Computed values

Crystal & Space group & System & Functional & Result \\
\hline
K2TlTaSe4 & I-42m & under biaxial strain of -3.6% in the (001) plane, other dimensions fixed & r²SCAN & average nearest-neighbor distance ⟨dNN⟩ 2.701 Å; shortest Se–X distance (X in the first shell) 2.403 Å; distance from selenium to the furthest atom in its first coordination sphere 2.403 Å \\
Ba2ZnGe & Fm-3m & on the lattice of Ba2ZnSn & r²SCAN & average nearest-neighbor distance ⟨dNN⟩ 3.627 Å; mean distance between the germanium site and the 8 closest atoms 3.627 Å \\
BaScSe2F & P4/mmm & lattice parameters set to BaScS2F values & r²SCAN & average nearest-neighbor distance ⟨dNN⟩ 2.510 Å; mean distance between the selenium site and the 2 closest atoms 2.553 Å \\
RbLaO2 & R-3m & lattice parameters set to KLaO2 values & PBEsol & average nearest-neighbor distance ⟨dNN⟩ 2.536 Å; mean distance between the rubidium site and the 6 closest atoms 2.879 Å \\
CaLaIr & I4mm & lattice parameters set to CaLaNi values & r²SCAN & average nearest-neighbor distance ⟨dNN⟩ 2.969 Å; mean distance between the iridium site and the 8 closest atoms 2.990 Å \\
Mo7Cu & P4/mmm & lattice parameters set to Mo7Ag values & r²SCAN & average nearest-neighbor distance ⟨dNN⟩ 2.734 Å; mean distance between the copper site and the 14 closest atoms 2.929 Å \\
MnP-type NiSi & Pnma & [100] axis strained by +2%, remaining dimensions unchanged & r²SCAN & average nearest-neighbor distance ⟨dNN⟩ 2.278 Å; shortest Ni–X distance (X in the first shell) 2.278 Å; distance from nickel to the furthest atom in its first coordination sphere 2.707 Å \\
InB4P4Sb & I-4 & on the lattice of GaB4P4Sb & r²SCAN & average nearest-neighbor distance ⟨dNN⟩ 2.040 Å; mean distance between the indium site and the 4 closest atoms 2.422 Å \\